{"formula": "Pd3Se", "sg": "Cmcm", "case": "(110) surface, 13.6 Å film", "xc": "HISS", "workfunction [eV]": 5.22}
{"formula": "(100)-oriented intermetallic Pt2Ni2Cu5Al surface", "sg": "No. 5", "case": "4.2 Å film", "xc": "DFT-PBEsol", "workfunction [eV]": 5.08}
{"formula": "HfTiAl2", "sg": "P4/mmm", "case": "neutral Al-on-Ti antisite, 32-atom cell", "xc": "r²SCAN+SOC", "mean density of states in a window of roughly ±0.4 eV centred on EF [states/eV per atom]": 0.679}
{"formula": "(100)-oriented intermetallic VPd5Au2 surface", "sg": "No. 139", "case": "9.8 Å film", "xc": "DFT-r2SCAN", "remark": "doubtful: it includes the strain energy of another functional's geometry", "E_surf [J/m²]": 1.53}
{"formula": "intermetallic MgTaNi2", "sg": "No. 123", "case": "Ti atom occupying a Ta lattice site (Ti_Ta), 1 in 8", "xc": "DFT-HSE06", "mean density of states in a window of roughly ±0.4 eV centred on EF [states/eV per atom]": 0.365}
{"formula": "Hf3Pd3Bi2Sb", "sg": "P-6", "xc": "PET-OMat-S (machine-learned potential)", "frequency of the highest optical mode at Γ in the computed cell [cm^-1]": 202.1}
{"formula": "HgZn2SeTe2", "sg": "No. 8", "xc": "optB88-vdW", "calculated gap between the highest occupied and lowest unoccupied levels [eV]": 0.015}
{"formula": "(10-10)-oriented intermetallic La2Pd6Al surface", "sg": "No. 164", "case": "19.8 Å film", "xc": "DFT-r2SCAN", "mean density of states in a window of roughly ±0.2 eV centred on EF [states/eV per atom]": 0.343}
{"formula": "Mn3WO6 (manganese tungsten oxide)", "sg": "No. 148", "case": "neutral vacancy on the W sublattice (V_W) (site 2 of 2), 40-atom cell", "xc": "PBEsol+SOC", "remark": "not the ground state", "cell spin magnetic moment [Bohr magnetons]": 53.96, "highest spin magnetic moment among all atomic sites [Bohr magnetons]": 4.299, "maximum absolute local orbital moment [Bohr magnetons]": 0.039}
{"formula": "SrAcFeO4 (strontium actinium iron oxide)", "sg": "No. 107", "case": "Co atom occupying a Fe lattice site (Co_Fe), 1 in 5", "xc": "DFT-PBEsol", "mean density of states in a window of roughly ±0.4 eV centred on EF [states/eV per atom]": 0.318, "spin polarization around the Fermi energy [%]": -36.71, "cell spin magnetic moment [Bohr magnetons]": 15.52, "highest spin magnetic moment among all atomic sites [Bohr magnetons]": 2.925}
{"formula": "GaSn2Bi", "sg": "I-42d", "case": "(110) surface, 9.1 Å film", "xc": "DFT-r2SCAN", "mean density of states in a window of roughly ±0.2 eV centred on EF [states/eV per atom]": 0.153}
{"formula": "(101)-oriented Au2ZnAt4 surface", "sg": "No. 121", "case": "11.4 Å film", "xc": "DFT-PBEsol", "CBM depth below vacuum [eV]": 4.13}
{"formula": "CaZnP (calcium zinc phosphide)", "sg": "No. 12", "case": "(110)-oriented surface, 7.4 Å film", "xc": "DFT-r2SCAN", "E_surf [J/m²]": 1.12}
{"formula": "CsTlCu2Cl4 (cesium thallium copper chloride)", "sg": "No. 23", "case": "(100)-oriented surface, 11.1 Å film", "xc": "DFT-r2SCAN", "CBM depth below vacuum [eV]": 2.35}
{"formula": "CaIrNiP2", "sg": "I-4m2", "case": "(100) surface, 3.9 Å film", "xc": "DFT (LDA)", "workfunction [eV]": 4.10}
{"formula": "Zn2PBr", "sg": "No. 115", "case": "S atom occupying a Br lattice site (S_Br), 1 in 8", "xc": "PBEsol+D3", "remark": "doubtful: it includes the strain energy of another functional's geometry", "substitutional energy [eV]": 0.56}
{"formula": "SrMnPdAs2", "sg": "I-4m2", "case": "(100) surface, 4.2 Å film", "xc": "DFT-HSE06", "calculated band gap Eg [eV]": 0.00}
{"formula": "TlCoCl3 (thallium cobalt chloride)", "sg": "No. 194", "case": "neutral vacancy on the Co sublattice (V_Co), 30-atom cell, from the pure elements", "xc": "DFT-r2SCAN", "remark": "doubtful: the run may have ended in a false, metastable or unconverged electronic or spin state", "formation energy [eV]": 2.39}
{"formula": "MoMn2Al", "case": "(110) film, about 8 Å thick", "xc": "DFT-PBEsol", "magnetic moment per atom [Bohr magnetons per atom]": 0.53}
{"formula": "WO2 (tungsten oxide)", "sg": "No. 225", "case": "(110)-oriented surface, 6.9 Å film", "xc": "DFT-HSE06", "mean density of states in a window of roughly ±0.2 eV centred on EF [states/eV per atom]": 0.415}
{"formula": "Sr3Ca5LuAs6", "sg": "C2/m", "case": "close pair", "xc": "DFT-r2SCAN", "remark": "doubtful", "pair binding energy (negative = bound) [eV]": -0.190}
{"formula": "intermetallic Sc6PtBi2", "sg": "No. 157", "case": "neutral interstitial Pt (Pt_i), 27-atom cell, from the pure elements", "xc": "PET-OMAD-S (machine-learned potential)", "remark": "doubtful", "formation energy [eV]": -0.34}
{"formula": "MnCo4", "sg": "I4/m", "case": "(110) surface, 3.9 Å film", "xc": "r²SCAN+rVV10", "workfunction [eV]": 4.76}
{"formula": "(001)-oriented Ag2Te2Se surface", "sg": "No. 12", "case": "17.1 Å film", "xc": "DFT (LDA)", "calculated band gap Eg [eV]": 0.00}
{"formula": "RbCrI3 (rubidium chromium iodide)", "sg": "No. 12", "case": "(100)-oriented surface, 20.4 Å film", "xc": "DFT-PBEsol", "workfunction [eV]": 3.59}
{"formula": "Ti3SnC (titanium tin carbide)", "sg": "No. 12", "case": "Ta atom occupying a Ti lattice site (Ta_Ti) (site 2 of 2), 1 in 18", "xc": "DFT-PBEsol", "mean density of states in a window of roughly ±0.4 eV centred on EF [states/eV per atom]": 0.975}
{"formula": "intermetallic NbWIr6", "sg": "No. 187", "xc": "DFT-PBEsol", "mean density of states in a window of roughly ±0.4 eV centred on EF [states/eV per atom]": 0.462}
{"formula": "Li3LaAs2 (lithium lanthanum arsenide)", "sg": "No. 164", "xc": "DFT (LDA)", "calculated smallest valence-to-conduction band gap at the same k-point [eV]": 0.798}
{"formula": "BaCuO4 (barium copper oxide)", "sg": "No. 2", "xc": "WC", "remark": "without LO-TO splitting", "top zone-centre optical mode [cm^-1]": 1181}
{"formula": "tetragonal zircon BiVO4", "case": "Ga atom occupying a vanadium lattice site (Ga_V), 1 in 6", "xc": "DFT-r2SCAN", "remark": "doubtful: two programs disagree under PBEsol", "substitutional energy [eV]": 6.56}
{"formula": "intermetallic Mn2CoAl", "sg": "No. 216", "case": "W atom occupying a Mn lattice site (W_Mn) (next to 4 Co and 4 Mn), 1 in 16", "xc": "DFT-PBEsol", "remark": "doubtful", "substitutional energy [eV]": 0.20}
{"formula": "(10-10)-oriented intermetallic Pt2PdSn6 surface", "sg": "No. 164", "case": "7.9 Å film", "xc": "DFT (LDA)", "remark": "doubtful", "mean density of states in a window of roughly ±0.2 eV centred on EF [states/eV per atom]": 0.551}